Simulation summary

Formula; System; Method; Remark; Result
amorphous SiO2 with a surface OH density of 4.1 nm⁻²; gain peak (mostly the rock of CH3 bonded to O) in the infrared difference spectrum (after less before, reacting groups only, field normal to the surface, 20 cm-1 line width) of the step O-H* + SiPh(OMe)3 → O-SiPh(OMe)2* + MeOH, 1.5 nm² surface cell; r2SCAN+rVV10; "such values missed their lab check in r2SCAN+rVV10; one small patch, and a learned potential made the glass; the product may have lower forms"; harmonic wavenumber 1206 cm-1
otherwise H-covered Si(110); "band of the rock of CH3 bonded to Si (mixed with the wag of SiH2 bonded to C and Si; the higher in wavenumber of 2 such; 2 modes per cell) at the reacting site before the step SiH2CH3* → SiH* + CH4(g) (at two bonded surface atoms (Si-SiH2CH3 and Si-H)), 1.3 nm² cell"; r2SCAN+rVV10; -; "harmonic wavenumber (intensity-weighted mean) 870 cm-1; harmonic wavenumber with D in place of H 677 cm-1"